Calculated properties

MACE-MPA-0 (machine-learned potential) gives Co2Ni3Si10 (space group Immm) a frequency of the lowest Γ-point optical mode (negative values denote imaginary frequencies) of 82.72 1/cm.
PBE+D3(BJ) gives Mo2SeTe3 (space group P3m1) a lattice parameter a of 3.440 Å, a cell parameter along the c axis of 13.44 Å, a ρ_calc of 7.880 g/cm^3, a mean nearest-neighbour distance of 2.657 Å, a shortest Se–neighbor distance in the first coordination shell of 2.553 Å and a distance from selenium to the furthest atom in its first coordination sphere of 2.553 Å.
MACE-MPA-0 (machine-learned potential) predicts that SiSn (space group Fm-3m) (-1.5% biaxial strain in the (001) plane) has a ΔE vs. the undeformed cell of 5.297 meV/atom and a mean in-plane stress (negative in compression) of -2.685 GPa.
WC gives MoTiTe4 (space group P4/mmm) (-1.5% (001) biaxial strain) a magnetic moment of 0.4 μB/atom.
HSE06@PBE gives Zn2GeP2Br2 (space group C2) a computed bandgap energy of 1.2 eV.
DFT-PBE predicts that Ti2SC (space group P63/mmc) has a DOS near EF (about ±0.2 eV) of 0.251 states/eV per atom.
DFT-PBE gives ScInGe2Al2O8 (space group Pm) (3 GPa) (remark: doubtful) an effective mass of electrons of 0.94 m_e.
DFT-PBE predicts that Zr6PtGa2 (space group P-62m) has a ρ_calc of 7.846 g/cm^3, a mean nearest-neighbour distance of 2.850 Å, a lattice parameter a of 7.926 Å, a cell parameter along the c axis of 3.430 Å and a mean Pt-site bond distance (CN = 6) of 2.720 Å.
DFT-r2SCAN predicts that Co3CdN (space group Pm-3m) has a magnetic moment of 0.8 μB/atom.
DFT-PBEsol predicts that NaAgH2O2 (space group P21212) (uniaxial [100] strain of +2%) (remark: doubtful: the differences between the cells may be largely numerical noise or rounding) has a harmonic average of the effective mass of holes over crystal directions of 1.481 m_e.
DFT-PBEsol predicts that RuCu (space group C2/m) has an atomic volume of 13 Å^3/atom.
DFT-PBE gives Ta2O5 (space group Pmm2) a ΔHf of -2.8 eV per atom. Experiment gives Ta2O5 (phase not stated) a formation enthalpy of -486 kcal/mol (298 K).